Relaxed structures from a DFT study of these cases:
- an O vacancy with added 2 H near the interface of monoclinic HfO2(001) on amorphous SiO2
- an O vacancy near the interface of monoclinic HfO2(001) on amorphous SiO2

They can include metastable forms and reference structures, such as a clean host or a free molecule. Learned potentials proposed many of the starting structures, and made any amorphous part.

A periodic cell (H2Hf50O177Si39, charge +4), relaxed in r2SCAN:
268
Lattice="11.4649 0 0 0.1224 11.5557 0 0 0 26.6217" pbc="T T T"
O 6.677 6.718 0.035
O 10.503 1.897 0.118
O 0.483 4.162 0.129
O 2.829 8.668 0.091
O 7.974 9.102 0.143
O 3.41 11.4 0.123
O 6.127 4.144 0.317
O 1.18 6.801 0.253
O 9.539 5.447 0.372
O 2.784 2.396 0.519
O 0.58 9.416 0.537
O 7.413 0.253 0.83
Hf 5.602 11.475 0.858
Hf 9.98 9.144 0.979
Hf 7.718 4.589 1.232
Hf 3.059 6.791 1.163
Hf 0.774 2.284 1.256
Hf 9.108 0.879 1.439
Hf 4.708 3.241 1.429
Hf 2.385 10.175 1.542
Hf 11.416 5.604 1.616
Hf 6.935 7.974 1.619
O 1.19 0.372 1.811
O 8.307 2.783 1.819
O 3.641 4.982 1.849
O 5.735 9.567 1.751
O 10.56 7.412 2.015
O 5.451 1.522 2.426
O 10.111 10.736 2.423
O 7.755 6.192 2.549
O 0.856 3.835 2.589
O 3.203 8.377 2.561
O 8.532 8.709 2.705
O 3.94 10.994 2.738
O 10.802 1.788 2.766
O 6.258 4.075 2.832
O 1.637 6.316 2.765
O 10.258 5.15 3.243
O 5.699 7.462 3.226
O 3.478 2.87 3.263
O 1.26 9.799 3.314
O 8.173 0.646 3.366
Hf 0.192 0.045 3.69
Hf 7.127 2.358 3.713
Hf 2.581 4.626 3.745
Hf 9.44 7.019 3.748
Hf 4.825 9.319 3.701
Hf 3.954 1.076 4.073
Hf 8.641 10.358 4.111
Hf 10.836 3.37 4.197
Hf 6.272 5.704 4.184
Hf 1.716 7.989 4.184
O 1.926 0.801 4.443
O 6.617 10.014 4.405
O 8.835 3.1 4.529
O 4.281 5.372 4.534
O 11.194 7.601 4.576
O 5.851 1.339 5.059
O 1.288 3.648 5.149
O 3.62 8.269 5.149
O 10.527 10.574 5.072
O 8.177 5.968 5.151
O 4.343 10.727 5.341
O 11.126 1.497 5.36
O 6.572 3.809 5.402
O 2.014 6.103 5.419
O 8.907 8.424 5.366
O 8.245 11.291 5.95
O 3.58 2.053 5.954
O 10.477 4.405 6.001
O 5.903 6.697 6.001
O 1.342 8.962 6.002
Hf 1.572 1.754 6.321
Hf 6.237 10.988 6.298
Hf 8.455 4.09 6.368
Hf 3.89 6.387 6.387
Hf 10.802 8.65 6.37
Hf 9.871 0.444 6.73
Hf 5.312 2.766 6.743
Hf 0.747 5.083 6.827
Hf 7.657 7.385 6.796
Hf 3.101 9.684 6.77
O 8.933 2.259 7.144
O 6.657 9.153 7.102
O 2.089 11.446 7.063
O 4.359 4.568 7.168
O 11.248 6.856 7.224
O 6.192 1.059 7.677
O 10.861 10.302 7.678
O 1.644 3.365 7.758
O 8.531 5.689 7.781
O 3.973 7.979 7.791
O 4.745 10.563 7.943
O 0.068 1.326 7.977
O 6.988 3.649 8.016
O 9.306 8.236 8.022
O 2.413 5.947 8.072
O 8.821 0.127 8.547
O 4.295 2.466 8.596
O 11.169 4.733 8.71
O 6.615 7.059 8.693
O 2.068 9.366 8.657
Hf 7.886 1.902 8.922
Hf 5.621 8.838 8.948
Hf 1.063 11.142 8.907
Hf 3.312 4.22 8.964
Hf 10.177 6.535 9.062
Hf 4.661 0.613 9.318
Hf 0.145 2.886 9.412
Hf 7.068 5.228 9.439
Hf 9.348 9.863 9.362
Hf 2.42 7.559 9.495
O 2.667 0.371 9.664
O 7.343 9.619 9.693
O 9.618 2.496 9.901
O 5.044 4.919 9.898
O 0.451 7.228 9.863
O 11.251 10.101 10.238
O 6.547 0.885 10.278
O 2.05 3.167 10.353
O 8.94 5.373 10.374
O 4.385 7.742 10.484
O 5.051 10.22 10.529
O 0.445 0.994 10.571
O 7.308 3.323 10.567
O 2.76 5.604 10.678
O 9.597 7.951 10.711
O 8.933 10.996 11.144
O 4.3 1.583 11.195
O 11.299 3.709 11.431
O 2.069 8.483 11.409
O 6.665 6.125 11.5
Hf 2.296 1.176 11.597
Hf 9.22 3.679 11.622
Hf 4.674 5.961 11.644
Hf 6.992 10.56 11.553
Hf 11.455 8.34 11.688
Hf 10.583 0.061 11.849
Hf 6.108 2.274 11.817
Hf 1.642 4.506 11.961
Hf 3.865 9.353 11.995
O 2.867 10.986 12.213
O 7.356 8.83 12.327
Hf 8.257 7.142 12.358
O 4.954 3.893 12.551
O 0.553 6.088 12.571
O 10.968 9.936 12.711
O 9.609 1.687 12.829
O 7.144 0.754 12.894
O 2.522 2.898 13.033
O 9.514 5.151 12.975
O 5.394 10.575 13.04
O 7.641 3.163 13.101
O 0.659 0.732 13.223
O 4.25 7.666 13.249
O 3.144 5.468 13.301
O 10.216 7.535 13.301
Si 10.737 6.018 13.579
Si 8.222 1.747 13.667
Si 4.012 3.135 13.661
O 4.743 1.633 13.786
O 1.468 9.883 14.242
Si 5.004 0.032 14.264
Si 3.333 6.765 14.265
O 7.768 6.915 14.289
Si 0.719 11.328 14.517
O 1.927 7.405 14.723
O 11.144 5.449 15.045
O 3.854 10.956 14.988
O 4.144 3.76 15.145
O 10.658 11.057 15.085
O 8.182 1.604 15.286
O 6.114 0.101 15.43
Si 1.423 8.77 15.407
O 8.819 9.026 15.561
O 4.057 6.467 15.703
Si 8.241 7.499 15.691
O 1.468 0.298 15.814
O 11.377 8.656 15.92
Si 10.192 9.77 15.98
Si 2.866 10.928 16.249
Si 6.946 1.181 16.273
O 9.306 6.551 16.487
O 6.044 2.522 16.593
Si 4.663 3.312 16.587
Si 10.663 5.706 16.584
O 2.435 9.369 16.551
O 6.99 7.478 16.739
O 3.426 2.661 17.342
Si 4.059 6.284 17.285
O 5.017 4.803 17.421
O 0.348 6.55 17.36
O 3.495 0.016 17.523
O 10.479 4.346 17.494
O 10.04 10.272 17.493
O 7.31 0.57 17.717
Si 6.313 8.132 18.012
O 6.385 9.719 17.954
O 2.729 5.906 18.074
O 4.833 7.431 18.09
H 5.671 4.75 18.174
Si 3.056 1.38 18.276
O 1.49 1.293 18.554
Si 1.244 6.277 18.668
Si 7.071 10.941 18.784
Si 10.771 4.098 19.092
Si 10.013 10.393 19.087
O 10.701 0.148 19.527
O 0.56 5.057 19.481
O 6.937 7.704 19.484
O 8.445 10.501 19.514
O 3.948 1.578 19.59
Si 0.392 1.235 19.741
O 11.117 2.652 19.658
O 6.741 4.978 19.665
O 1.375 7.531 19.655
O 10.721 9.112 19.789
O 9.386 4.435 19.88
O 5.968 11.318 19.894
Si 6.791 6.447 20.423
O 1.728 9.989 20.4
Si 0.682 8.744 20.468
Si 4.728 0.642 20.65
Si 8.042 4.476 20.701
O 1.192 0.912 21.127
H 4.854 7.478 21.362
O 7.927 5.96 21.463
O 5.416 6.691 21.452
Si 2.128 11.107 21.523
O 3.741 11.328 21.452
O 5.534 1.634 21.605
O 7.667 3.223 21.645
O 0.471 8.386 22.04
O 5.372 4.214 22.13
Si 6.23 2.838 22.356
Si 5.14 5.616 22.844
O 1.662 10.527 22.97
O 3.659 5.919 23.309
Si 0.66 9.29 23.376
O 6.196 2.418 23.922
O 10.714 9.836 23.913
O 6.146 5.942 24.006
O 10.177 0.768 24.306
O 11.262 3.084 24.454
O 8.259 10.53 24.468
O 3.588 1.504 24.609
O 1.878 4.647 24.581
O 1.275 8.403 24.585
O 6.727 8.389 24.576
Si 3.357 5.201 24.779
O 10.943 5.664 24.757
O 8.456 6.36 24.763
Si 9.804 10.844 24.777
Si 4.924 2.418 24.942
O 4.357 3.932 24.898
Si 6.958 6.871 25.049
Si 0.408 4.42 25.128
Si 11.108 1.686 25.215
Si 7.203 9.718 25.392
Si 9.795 6.384 25.628
O 1.148 1.156 25.675
O 5.909 10.571 25.746
Si 2.778 1.181 25.983
O 3.656 6.191 25.979
O 10.277 7.859 26.023
Si 1.302 8.309 26.184
O 5.236 1.849 26.438
O 9.977 10.863 26.398

A periodic cell (H2Hf50O177Si39, charge +2), relaxed in r2SCAN:
268
Lattice="11.4649 0 0 0.1224 11.5557 0 0 0 26.6217" pbc="T T T"
O 10.474 1.792 0.112
O 0.462 4.06 0.07
O 2.865 8.624 0.082
O 7.902 8.801 0.082
O 3.43 11.312 0.086
O 1.149 6.711 0.191
O 6.162 4.159 0.311
O 2.757 2.295 0.499
O 9.574 5.318 0.468
O 0.574 9.291 0.511
O 7.443 0.22 0.627
O 5.441 7.004 0.731
Hf 5.664 11.392 0.702
Hf 3.538 6.771 0.95
Hf 9.974 9.003 0.963
Hf 0.762 2.221 1.231
Hf 7.762 4.473 1.266
Hf 9.104 0.77 1.413
Hf 4.728 3.188 1.398
Hf 2.395 10.085 1.546
Hf 0.107 5.576 1.581
Hf 6.806 7.969 1.674
O 1.182 0.303 1.774
O 8.3 2.665 1.826
O 3.608 4.892 1.755
O 5.845 9.711 1.888
O 10.603 7.337 1.987
O 5.465 1.434 2.369
O 10.118 10.673 2.39
O 0.899 3.763 2.549
O 7.728 6.153 2.474
O 3.278 8.338 2.562
O 10.804 1.734 2.749
O 8.595 8.658 2.717
O 6.28 4.003 2.837
O 1.653 6.26 2.816
O 3.85 10.956 2.774
O 3.531 2.843 3.229
O 10.29 5.096 3.209
O 8.129 0.543 3.295
O 1.238 9.726 3.269
O 5.864 7.563 3.489
Hf 7.136 2.28 3.701
Hf 2.609 4.61 3.696
Hf 9.478 6.962 3.708
Hf 4.828 9.34 3.748
Hf 0.329 11.546 3.655
Hf 3.964 1.044 4.031
Hf 1.762 7.923 4.125
Hf 8.657 10.287 4.098
Hf 10.85 3.345 4.157
Hf 6.305 5.679 4.179
O 1.929 0.775 4.418
O 8.847 3.029 4.518
O 4.309 5.377 4.489
O 6.644 10.015 4.467
O 11.215 7.549 4.561
O 5.855 1.305 5.046
O 10.539 10.543 5.046
O 1.302 3.63 5.109
O 8.211 5.923 5.123
O 3.638 8.241 5.161
O 11.143 1.465 5.345
O 6.593 3.774 5.401
O 2.053 6.076 5.42
O 8.94 8.382 5.378
O 4.364 10.719 5.353
O 3.589 2.048 5.912
O 1.356 8.975 5.918
O 8.274 11.297 5.932
O 10.493 4.39 5.96
O 5.949 6.597 6.058
Hf 1.587 1.738 6.287
Hf 8.476 4.055 6.349
Hf 10.847 8.621 6.338
Hf 6.274 10.963 6.298
Hf 3.921 6.357 6.378
Hf 9.899 0.414 6.706
Hf 5.31 2.746 6.723
Hf 3.101 9.652 6.74
Hf 0.768 5.063 6.786
Hf 7.694 7.346 6.789
O 8.971 2.237 7.143
O 6.719 9.129 7.121
O 2.144 11.451 7.059
O 4.365 4.534 7.158
O 11.315 6.858 7.242
O 10.878 10.28 7.648
O 6.21 1.052 7.673
O 1.655 3.356 7.731
O 8.573 5.656 7.781
O 4 7.962 7.775
O 4.779 10.527 7.947
O 0.1 1.295 7.959
O 7.016 3.63 8.008
O 9.349 8.194 8.047
O 2.442 5.924 8.053
O 8.817 0.08 8.529
O 1.996 9.3 8.51
O 4.276 2.431 8.568
O 11.149 4.709 8.632
O 6.654 7.033 8.692
Hf 7.913 1.875 8.904
Hf 5.666 8.812 8.944
Hf 1.092 11.117 8.878
Hf 3.325 4.213 8.979
Hf 10.236 6.517 9.068
Hf 4.709 0.597 9.3
Hf 0.17 2.896 9.373
Hf 7.106 5.209 9.425
Hf 2.489 7.563 9.445
Hf 9.373 9.836 9.351
O 2.714 0.24 9.711
O 7.394 9.512 9.764
O 9.645 2.442 9.884
O 5.098 4.9 9.881
O 0.526 7.116 9.935
O 11.249 10.128 10.208
O 6.593 0.844 10.271
O 2.035 3.175 10.339
O 8.959 5.395 10.419
O 4.421 7.739 10.407
O 0.469 1 10.549
O 7.339 3.301 10.548
O 5.142 10.237 10.531
O 2.825 5.611 10.653
O 9.684 7.918 10.763
O 4.326 1.622 11.124
O 2.104 8.873 11.109
O 8.962 10.962 11.149
O 11.265 3.893 11.27
Hf 2.317 1.22 11.546
O 6.718 6.15 11.547
Hf 9.227 3.642 11.583
Hf 4.718 5.959 11.614
Hf 7.066 10.451 11.618
Hf 0.119 8.281 11.708
Hf 6.144 2.213 11.794
Hf 10.748 11.551 11.809
Hf 3.834 9.499 11.901
Hf 1.571 4.597 12.024
Hf 8.43 7.04 12.367
O 7.559 8.772 12.446
O 3.031 11.174 12.419
O 5.03 3.881 12.518
O 1.465 6.921 12.596
O 11.036 9.872 12.728
O 9.644 1.668 12.794
O 7.201 0.682 12.904
O 2.552 2.911 12.913
O 4.003 7.78 13.047
O 0.675 0.687 13.148
O 7.612 3.094 13.074
O 9.377 4.948 13.099
O 5.466 10.522 13.104
O 10.492 7.102 13.212
O 3.311 5.437 13.305
Si 8.259 1.719 13.636
Si 4.019 3.139 13.557
Si 2.718 6.928 13.604
O 4.789 1.641 13.708
O 0.518 4.803 13.672
Si 10.621 5.597 13.917
Si 5.038 0.058 14.248
O 1.589 9.836 14.298
O 8.085 6.88 14.414
Si 0.791 11.294 14.44
O 3.989 3.645 15.1
O 2.31 7.426 15.117
O 10.756 11.021 15.057
O 3.93 11.051 15.1
O 8.225 1.677 15.275
O 6.144 0.211 15.428
O 10.454 5.373 15.533
Si 1.6 8.822 15.565
O 8.914 9.111 15.624
O 1.478 0.444 15.695
Si 8.282 7.616 15.799
O 11.514 8.647 16.004
Si 10.331 9.783 16.014
Si 6.965 1.308 16.241
H 5.591 5.681 16.342
Si 2.866 11.176 16.278
O 6.031 2.666 16.536
Si 4.673 3.483 16.507
O 6.795 7.629 16.523
O 2.426 9.656 16.721
O 5 5.169 16.94
O 9.165 6.925 17.026
Si 10.356 5.837 17.05
O 3.404 0.483 17.488
O 0.352 6.459 17.536
O 10.216 10.373 17.5
O 3.548 3.178 17.635
O 7.319 0.75 17.713
O 4.587 7.724 17.726
Si 6.165 8.322 17.827
O 6.483 9.875 17.823
H 2.762 4.744 18.155
O 10.108 4.678 18.199
Si 4.467 6.219 18.28
Si 3.094 1.757 18.416
O 2.807 5.72 18.364
Si 7.135 11.066 18.734
O 1.534 1.861 18.756
Si 1.19 6.353 18.881
Si 10.136 10.579 19.077
O 6.661 7.712 19.263
O 8.545 10.675 19.445
O 10.832 0.36 19.461
O 1.521 7.714 19.61
O 4.065 1.75 19.677
Si 10.68 4.363 19.706
O 0.651 5.175 19.808
O 10.877 9.337 19.831
O 5.963 11.335 19.81
Si 0.418 1.491 19.902
Si 6.053 6.395 19.996
O 11.004 2.834 20.055
O 7.209 5.316 20.217
O 1.911 10.153 20.431
Si 0.842 8.936 20.483
Si 4.891 0.764 20.673
O 9.689 4.91 20.845
O 1.254 1.019 21.218
O 5.193 6.671 21.325
O 3.74 0.004 21.545
O 5.949 1.671 21.463
Si 8.222 5.024 21.489
Si 2.259 11.245 21.608
O 5.159 4.096 21.95
O 0.639 8.466 22.011
O 7.717 3.622 22.151
Si 6.244 2.956 22.381
Si 4.924 5.596 22.537
O 8.152 6.293 22.501
O 1.754 10.59 23.011
O 3.45 5.732 23.096
Si 0.767 9.315 23.402
O 5.96 5.835 23.737
O 6.048 2.415 23.889
Si 7.337 6.646 23.897
O 10.775 9.793 23.873
O 7.011 8.183 24.211
O 10.114 0.66 24.31
O 11.149 2.963 24.429
O 1.699 4.541 24.406
O 8.273 10.358 24.463
O 3.521 1.415 24.588
Si 3.18 5.111 24.592
O 1.332 8.387 24.585
O 10.732 5.51 24.73
Si 9.799 10.718 24.772
Si 4.806 2.397 24.915
O 4.183 3.876 24.918
Si 0.285 4.318 25.08
O 8.165 6.032 25.13
Si 11.056 1.576 25.209
Si 7.236 9.406 25.283
O 1.107 1.052 25.642
O 3.419 6.195 25.698
Si 9.667 6.225 25.716
O 5.921 10.215 25.706
Si 2.734 1.08 25.976
O 10.123 7.732 25.964
Si 1.363 8.196 26.194
O 5.218 1.818 26.382
O 9.968 10.717 26.386

A periodic cell (H2Hf50O177Si39, charge +2), relaxed in r2SCAN:
268
Lattice="11.4649 0 0 0.1224 11.5557 0 0 0 26.6217" pbc="T T T"
O 10.477 1.799 0.109
O 0.468 4.072 0.062
O 2.861 8.634 0.081
O 7.898 8.803 0.071
O 3.438 11.329 0.08
O 1.147 6.719 0.189
O 6.163 4.182 0.303
O 2.757 2.315 0.487
O 9.579 5.323 0.471
O 0.571 9.304 0.512
O 7.438 0.232 0.617
O 5.42 7.022 0.74
Hf 5.659 11.403 0.718
Hf 3.518 6.785 0.984
Hf 9.975 9.014 0.973
Hf 0.762 2.228 1.233
Hf 7.762 4.478 1.268
Hf 9.101 0.776 1.412
Hf 4.737 3.199 1.409
Hf 2.398 10.098 1.548
Hf 0.111 5.582 1.588
Hf 6.803 7.971 1.674
O 1.189 0.315 1.77
O 8.302 2.67 1.819
O 3.612 4.895 1.751
O 5.855 9.721 1.885
O 10.607 7.344 1.984
O 5.467 1.437 2.358
O 10.122 10.68 2.385
O 0.904 3.771 2.547
O 7.73 6.159 2.469
O 3.283 8.35 2.56
O 10.806 1.74 2.745
O 8.597 8.664 2.711
O 6.284 4.005 2.832
O 1.674 6.271 2.8
O 3.862 10.964 2.763
O 3.539 2.85 3.229
O 10.297 5.104 3.209
O 8.13 0.547 3.288
O 1.245 9.735 3.266
O 5.868 7.57 3.488
Hf 0.21 0 3.659
Hf 7.143 2.285 3.706
Hf 2.612 4.614 3.703
Hf 9.48 6.969 3.712
Hf 4.834 9.348 3.752
Hf 3.966 1.049 4.035
Hf 1.766 7.932 4.132
Hf 8.66 10.292 4.102
Hf 10.854 3.35 4.162
Hf 6.31 5.684 4.185
O 1.934 0.78 4.412
O 8.852 3.031 4.513
O 4.314 5.381 4.482
O 6.649 10.02 4.463
O 11.22 7.554 4.554
O 5.86 1.31 5.04
O 10.545 10.55 5.041
O 1.309 3.634 5.105
O 8.218 5.928 5.119
O 3.644 8.248 5.157
O 11.149 1.47 5.341
O 4.369 10.726 5.347
O 6.6 3.779 5.396
O 2.057 6.08 5.411
O 8.946 8.387 5.372
O 3.594 2.049 5.91
O 1.36 8.976 5.916
O 8.278 11.3 5.928
O 10.497 4.39 5.958
O 5.953 6.597 6.055
Hf 1.591 1.738 6.294
Hf 10.85 8.621 6.343
Hf 6.278 10.963 6.303
Hf 8.48 4.057 6.356
Hf 3.923 6.358 6.381
Hf 9.903 0.417 6.712
Hf 5.316 2.749 6.726
Hf 3.106 9.655 6.745
Hf 0.773 5.064 6.791
Hf 7.699 7.348 6.794
O 8.976 2.24 7.141
O 6.722 9.129 7.112
O 2.146 11.45 7.052
O 4.371 4.537 7.152
O 11.319 6.858 7.235
O 10.882 10.279 7.644
O 6.214 1.051 7.666
O 1.659 3.354 7.725
O 8.579 5.655 7.777
O 4.006 7.959 7.771
O 4.783 10.525 7.94
O 0.104 1.293 7.957
O 7.021 3.629 8.006
O 2.447 5.922 8.045
O 9.354 8.194 8.039
O 8.823 0.081 8.524
O 2.004 9.3 8.506
O 4.283 2.433 8.562
O 11.156 4.709 8.629
O 6.664 7.033 8.688
Hf 7.917 1.875 8.91
Hf 5.671 8.811 8.947
Hf 1.097 11.117 8.882
Hf 3.33 4.214 8.981
Hf 10.239 6.518 9.072
Hf 4.711 0.597 9.299
Hf 0.171 2.895 9.379
Hf 7.111 5.209 9.435
Hf 9.381 9.835 9.354
Hf 2.498 7.561 9.451
O 2.717 0.244 9.697
O 7.399 9.52 9.75
O 9.647 2.437 9.885
O 5.105 4.895 9.88
O 0.533 7.115 9.925
O 11.258 10.129 10.206
O 6.598 0.845 10.266
O 2.04 3.174 10.328
O 8.97 5.389 10.413
O 4.432 7.737 10.404
O 7.343 3.3 10.546
O 5.145 10.236 10.522
O 0.473 0.998 10.551
O 2.835 5.608 10.644
O 9.69 7.922 10.749
O 4.331 1.615 11.112
O 2.115 8.867 11.103
O 8.97 10.965 11.143
O 11.268 3.881 11.269
Hf 2.325 1.216 11.549
O 6.728 6.142 11.542
Hf 9.229 3.638 11.591
Hf 4.725 5.942 11.627
Hf 7.07 10.459 11.611
Hf 0.127 8.278 11.703
Hf 6.143 2.211 11.8
Hf 10.753 11.553 11.82
Hf 3.85 9.486 11.902
Hf 1.581 4.589 12.025
Hf 8.434 7.046 12.375
O 7.556 8.774 12.424
O 3.034 11.159 12.402
O 5.028 3.868 12.519
O 1.474 6.909 12.578
O 11.033 9.865 12.723
O 9.648 1.66 12.813
O 7.207 0.681 12.9
O 2.561 2.9 12.897
O 4.009 7.757 13.038
O 0.696 0.683 13.147
O 7.621 3.092 13.064
O 9.378 4.951 13.1
O 5.469 10.514 13.091
O 10.508 7.097 13.186
O 3.305 5.418 13.289
Si 8.256 1.719 13.649
Si 4.021 3.128 13.575
Si 2.721 6.909 13.596
O 4.796 1.622 13.692
O 0.518 4.795 13.663
Si 10.628 5.601 13.91
Si 5.05 0.044 14.247
O 1.596 9.827 14.287
O 8.134 6.928 14.407
Si 0.82 11.296 14.444
O 3.955 3.61 15.102
O 2.294 7.403 15.099
O 3.946 11.025 15.099
O 10.782 11.04 15.054
O 8.193 1.693 15.284
O 6.166 0.175 15.413
O 10.474 5.401 15.528
Si 1.598 8.802 15.549
O 8.933 9.156 15.631
O 1.513 0.424 15.703
Si 8.299 7.66 15.8
O 11.514 8.651 15.996
Si 10.352 9.809 16.016
Si 6.922 1.312 16.244
Si 2.888 11.131 16.284
Si 4.626 3.515 16.538
O 6.83 7.733 16.507
O 5.946 2.604 16.55
O 2.436 9.611 16.708
O 4.942 5.044 17.026
Si 10.367 5.865 17.043
O 9.181 6.956 17.026
O 3.402 0.379 17.538
O 0.365 6.473 17.546
O 10.268 10.408 17.506
O 3.427 3.075 17.578
O 7.303 0.738 17.713
O 4.57 7.693 17.688
Si 6.11 8.346 17.778
O 6.343 9.912 17.836
Si 4.487 6.132 18.099
H 2.742 4.731 18.171
O 10.109 4.696 18.185
Si 3.041 1.696 18.388
O 2.807 5.702 18.405
O 1.476 1.735 18.746
Si 7.087 11.061 18.72
Si 1.214 6.346 18.882
Si 10.1 10.558 19.081
O 6.621 7.751 19.25
O 8.495 10.601 19.4
O 10.737 0.346 19.556
O 1.526 7.707 19.635
O 4.002 1.738 19.673
Si 10.681 4.368 19.685
O 0.642 5.182 19.815
Si 6.041 6.358 19.814
O 10.849 9.311 19.829
O 5.958 11.344 19.846
Si 0.37 1.464 19.913
O 10.997 2.84 20.04
O 7.159 5.334 20.265
O 1.881 10.152 20.441
Si 0.816 8.927 20.48
Si 4.847 0.771 20.657
O 9.671 4.917 20.818
O 1.214 1.021 21.242
O 5.186 6.704 21.324
O 5.898 1.698 21.447
Si 8.227 5.036 21.492
H 4.894 7.614 21.498
O 3.837 11.55 21.55
Si 2.226 11.252 21.612
O 5.175 4.133 21.922
O 0.625 8.462 22.016
O 7.712 3.634 22.146
Si 6.249 2.952 22.365
O 8.164 6.305 22.508
Si 4.919 5.539 22.629
O 1.743 10.586 23.019
O 3.446 5.8 23.107
Si 0.751 9.315 23.404
O 5.981 5.876 23.746
O 6.046 2.438 23.875
Si 7.374 6.68 23.907
O 10.759 9.791 23.876
O 7.009 8.212 24.19
O 10.118 0.665 24.308
O 11.151 2.968 24.425
O 1.68 4.568 24.383
O 8.265 10.38 24.462
O 3.517 1.441 24.582
Si 3.149 5.137 24.609
O 1.326 8.388 24.585
O 10.719 5.515 24.725
O 4.19 3.911 24.824
Si 9.795 10.728 24.774
Si 4.801 2.418 24.905
Si 0.273 4.325 25.078
O 8.171 6.059 25.145
Si 11.06 1.579 25.208
Si 7.232 9.431 25.29
O 1.11 1.056 25.634
O 3.416 6.204 25.713
Si 9.678 6.239 25.73
O 5.911 10.228 25.703
Si 2.736 1.095 25.974
O 10.132 7.745 25.964
Si 1.358 8.208 26.197
O 5.216 1.853 26.371
O 9.961 10.725 26.386
